First-principles data

Formula & Symmetry & Functional & Transverse speed of sound in a polycrystal [km/s] & Elastic Debye temperature [K] \\
\hline
Co$_8$Sn & I4/mmm & DFT-PBEsol & 3.099 & 459.5 \\